DFT results

Formula, Symmetry, System, Theory, Formation energy [eV]
VW₄Ge₂Si₈, Fmm2, "neutral vanadium antisite on the germanium site, relative to the pure elements, supercell of 45 atoms", PBEsol, 0.9